Calculated properties

| compound | symmetry | case | functional | result |
|---|---|---|---|---|
| As8FeMo | #163 | - | PBE | cell volume per atom 18.1 Å3/atom |
| GaInO3 | #161 | +4.5% uniaxial strain along [0001], other dimensions held | PBEsol | lowest optical-branch frequency at the BZ center (negative for an imaginary mode) 121.4 cm⁻¹ |